Computed values

InAl4P4N (Imm2) by SevenNet-l3i5 (machine-learned potential) => softest optical mode frequency at q = 0 (negative if unstable) 80.46 cm⁻¹
Ga₃AlN₃P (Imm2), Cm ordering, 42% unlike pairs by MACE-MPA-0+D3(BJ) (machine-learned potential) => compression modulus 115 GPa
Ir4Co5Ni (P4/mmm) by SevenNet-0 (machine-learned potential) (remark: without LO-TO splitting) => maximum zone-center phonon frequency (no LO-TO splitting) 242 cm⁻¹
ZrSeS₄ (P2/m) by LDA (remark: doubtful: it includes the strain energy of another functional's geometry) => formation enthalpy -0.9 eV/atom
ScFe2Ga4 (I4/mmm), at 8 GPa by MS0 => N(E) within ~0.2 eV of EF 0.338 states/eV per atom, spin polarisation near the Fermi level 3.20 %, largest atomic spin magnetic moment 1.742 Bohr magnetons
YPd₂Bi (Pm3̄m) by SevenNet-0 (machine-learned potential) => formation enthalpy -0.6 eV/atom
Ba₄Cu₂S₅O (C2/m) by SevenNet-0 (machine-learned potential) => Voigt–Reuss–Hill shear modulus 20.27 GPa, VRH-averaged elastic modulus E 52.20 GPa, Hill-averaged Poisson ratio 0.288, vL (polycrystal) 3.867 km/s, polycrystalline shear wave velocity 2.111 km/s, Debye temperature ΘD from the average sound velocity 236.8 K
MgNi₄Ga₃ (R3̄m) by PET-OMat-S (machine-learned potential) => Voigt–Reuss–Hill shear modulus 44.12 GPa, VRH-averaged elastic modulus E 119.1 GPa, C11 225.9 GPa, C12 103.6 GPa, C13 75.53 GPa, C33 231.1 GPa
Ga₆NP₄As (P3m1), at 5 GPa by r²SCAN => atomic volume 18 Å3/atom
NaMgScI₆ (P312) by AM05 (remark: doubtful) => electron band mass 1.55 m₀
La₅Ga₄ (C2/m) by r²SCAN => formation enthalpy -0.6 eV/atom
HfPdAu₆ (C2/m), C2/m ordering, 50% unlike pairs by HSE06 => calculated band gap 0.0 eV